Calculated properties

[DFT-PBEsol] AuAg15In4 [P4/mmm]: density of states within about 0.4 eV of the Fermi energy = 0.297 states/eV per atom
[DFT-PBEsol] SnAg2AsSe4 [P1, No. 1]: density of states within about 0.4 eV of the Fermi energy = 0.381 states/eV per atom
[PET-OMat-S (machine-learned potential)] AlPt4Sc2Si [Amm2, No. 38]: Voigt–Reuss–Hill shear modulus = 65.75 GPa, Young's modulus E in the Hill approximation = 173.3 GPa, Hill-averaged Poisson ratio = 0.318, polycrystalline P-wave velocity = 4.588 km/s, shear sound speed (polycrystalline) = 2.371 km/s, elastic-constant Debye temperature T_D = 310.9 K
[DFT-HSE06] Na3Ba3As2Bi, (10-10)-oriented film, around 7 Å in thickness, indices relative to the ordered structure's axes, outermost Ba exchanged for Sr: theoretical band gap = 0.47 eV
[DFT-HSE06] RhHfSi, (100)-oriented film, t ≈ 13 Å, outermost Hf atoms replaced with Nb: theoretical band gap = 0.00 eV
[MS0] In4TlI5 [R-3m, No. 166], V_I^0 (site 3 of 3), 30-atom supercell, referenced to the pure elements (remark: doubtful: it includes the strain energy of another functional's geometry): defect formation enthalpy ΔH_f = 2.76 eV
[DFT-r2SCAN] Zn4CuCoMn2 [Pmmm, No. 47]: density of states within about 0.4 eV of the Fermi energy = 0.428 states/eV per atom, spin polarization near the Fermi level = -31.47 %, maximum local spin moment = 3.467 Bohr magnetons
[DFT-HSE06] Sn3Nb10Ta2As [Pmmm, No. 47], Ga_Sn (next to 12 Nb), on 1 of 6 sublattice sites: density of states within about 0.4 eV of the Fermi energy = 0.772 states/eV per atom
[vdW-DF3-opt1] Zr2Nb2C3 [R3m], neutral Nb vacancy (3-fold site), 28-atom cell: density of states within about 0.4 eV of the Fermi energy = 0.451 states/eV per atom
[DFT-r2SCAN] Ni2Y2O7 [Fd-3m, No. 227], V_O^0 (next to 4 Y), 44-atom supercell, referenced to the pure elements: defect formation enthalpy ΔH_f = 5.02 eV
[DFT-r2SCAN] ordered Cd0.6Zn0.4Te0.2Se0.8 [Cm, No. 8]: electron effective mass m* = 0.10 m₀
[PBEsol+DMFT] AlAuTi [P-6m2, No. 187]: max. long-lived d moment (PM state) = 0.374 Bohr magnetons, highest instantaneous on-site magnetic moment of the d electrons = 1.694 Bohr magnetons, quasiparticle mass enhancement factor m*/m_b = 1.321
[MN15] stannite-type SnHgCu2Se4, Ru_Sn, on 1 of 5 sublattice sites: net spin magnetic moment per cell = 2 Bohr magnetons, maximum local spin moment = 0.997 Bohr magnetons
[PBEsol+DMFT] Hf3Ti2In [Cmmm], (010) surface, 6.6 Å film: max. long-lived d moment (PM state) = 0.542 Bohr magnetons, highest instantaneous on-site magnetic moment of the d electrons = 1.746 Bohr magnetons, quasiparticle mass enhancement factor m*/m_b = 1.218
[r²SCAN+SOC] Al4PtSi [R-3m, No. 166], Al_Si^0, supercell of 24 atoms (remark: doubtful): density of states within about 0.4 eV of the Fermi energy = 0.310 states/eV per atom
[DFT-r2SCAN] SrAsH [P21/m], (110) surface, 6.3 Å film: theoretical band gap = 1.59 eV